Task: estimate the r²SCAN result for a Ni interstitial defect (Ni$_{\mathrm{i}}$) in cubic gallium(III) arsenide (net spin moment: 1 μB for charge +1, 0 μB for charge 0, metastable defect configuration for charge 0) (remark: one charge would lose its carrier to a band; such energies were too low in their lab check).
Answer: vertical luminescence energy for conduction-band electron capture, initial defect charge +1 0.35 eV and Franck-Condon photoionization energy for hole release from charge +1 0.60 eV

Task: estimate the r²SCAN-D4//ωB97X-D3(BJ) result for the pre-reaction complex of the gas-phase ligand exchange WF$_6$ + AlH$_3$ → WHF$_5$ + AlH$_2$F (S = 0) (remark: not checked against measurements).
Answer: H(298 K) − ΣH(free reactants, 298 K) -21.5 kJ/mol

Q: What does r²SCAN ΔSCF on r²SCAN+rVV10 geometries give for a C atom (bonded to 3 H and Ga; C-Ga 1.97 Å; one of 2 alike) of intact adsorbed GaMe3 on Ru(0001)-p(2×2)-O (θ = 1/4, hcp sites) (surface concentration Γ = 0.99 nm⁻²) (remark: its lab check passed, but had no case like this; at best metastable, as a reacted form is lower)?
A: The C 1s XPS peak position on a Fermi-referenced binding-energy scale calibrated with one measured line is 282.84 eV.

Task: estimate the scalar-relativistic ωB97M-V result for an isolated pair of neutral N and Sb atoms (lowest electronic state found, relative to the separate atoms) (remark: not checked against measurements).
Answer: pair interaction energy at an interatomic distance of 1.6 Å -2.014 eV and pair interaction energy at an interatomic distance of 1.8 Å -3.212 eV